- Sn2GePb5 (Pm), +4.5% biaxial strain in the (001) plane, other dimensions held: DFT (PBEsol) lowest optical phonon at the zone centre (negative if imaginary) 19.00 cm⁻¹
- ordered Cd0.5Hg0.5S (No. 26): DFT (PBEsol) lowest optical phonon at the zone centre (negative if imaginary) 24.38 cm⁻¹